Calculated properties

## adsorbate-free Ir (111) facet, surface Ir atom (bonded to 9 Ir, and to N and Hf of the adsorbate; 0.2 Å above the adsorbate-free surface's top heavy atom; one of 2 alike) beside the adsorbed product of the step Hf(NMe2)4 → Hf(NMe2)3* + NMe2*, coverage = 0.98/nm2
PBEsol ΔSCF on r2SCAN+rVV10 geometries results
remark: its lab check passed, but had no case like this; the product may have lower forms
Ir 4f7/2 XPS peak position on a Fermi-referenced binding-energy scale calibrated with one measured line: 60.63 eV
ΔEB(Ir 4f7/2) relative to the substrate line: -0.18 eV